one-shot HSE06 on r2SCAN+rVV10 orbitals and geometries run on a free-standing (101) film of 8 cation layers cut from polar orthorhombic (Pca21) ZrO2, polar axis c, with 4 H2O taken up on each face and 1 × (H⁺ taken off on the positive face and H⁺ added on the negative face) per 37 Å² cell (remark: this method missed its lab check; some molecules are loosely bound and turn easily; sensitive to the arrangement of H; the k-mesh can miss a band edge) finished: bulk-referenced ionization potential of the positively polarized surface = 7.15 eV, bulk-based ionization potential (IP) of the negative polar face = 5.85 eV
r2SCAN+rVV10 run on unsupported (010) nanosheet comprising 2 cationic layers of orthorhombic Pca21-HfO2, polarization along c, H2O adsorbed on both sides, 2 per side per 26 Å² surface cell (remark: not checked against measurements; sensitive to the arrangement of H; the k-mesh can miss a band edge) finished: ionization energy averaged over both surfaces = 7.20 eV, average electron affinity (EA) of the top and bottom surfaces = 1.61 eV, calculated E_gap (counting any surface states) = 5.58 eV